r2SCAN meta-GGA gives the (100) surface of Ti2MoFe4Sn in P4/mmm a surface formation energy of 2.07 J/m^2.

r2SCAN meta-GGA predicts that the hafnium oxide(101) surface in P4₂/nmc, #137 has a surface formation energy of 1.31 J/m^2.

r2SCAN meta-GGA gives a (102̄)-oriented surface of cobalt nickel aluminum silicide Co₃NiAlSi₃ in P1, #1 (nonmagnetic calculation) a surface formation energy of 2.30 J/m^2.

r2SCAN meta-GGA predicts that the PbGe₂O₆(011) surface in P2₁2₁2, #18 has a surface formation energy of 1.16 J/m^2.